Calculations on orthorhombic LaPtAuAl5 (Imm2, No. 44) with r2SCAN yield a density of electronic states g(E) within roughly 0.4 eV on either side of the Fermi level of 0.282 states/eV per atom.
Calculations on a neutral N interstitial defect in tetragonal YPd9In2 (P4/mmm, No. 123) (24 atoms per supercell) with r2SCAN yield a density of electronic states g(E) within roughly 0.4 eV on either side of the Fermi level of 0.412 states/eV per atom.
Calculations on orthorhombic Sr2Ga3Al5 (C222, No. 21) with r2SCAN yield a density of electronic states g(E) within roughly 0.4 eV on either side of the Fermi level of 0.235 states/eV per atom.
With r²SCAN+rVV10, we obtain for a N substitutional on Se (site 1 of 2) in 4Hb-tantalum diselenide (1 of 24 replaced) a density of electronic states g(E) within roughly 0.4 eV on either side of the Fermi level of 0.535 states/eV per atom.